Computed values

## La₇ScTi₈Sb₈O₄₈ in P312
r²SCANh results
V/N: 13.2 Å³/atom